Within PET-OMat-S (machine-learned potential), AgCo4Ti3 (space group #156) (remark: without LO-TO splitting) is found to have a highest optical phonon frequency at Γ of 247 1/cm.
Within PET-MAD-S 1.6 (machine-learned potential), CdAt2 (space group #122) (remark: doubtful: it relaxed to a cell whose proportions differ from the given one's by over 8%; without LO-TO splitting) is found to have a highest optical phonon frequency at Γ of 131 1/cm.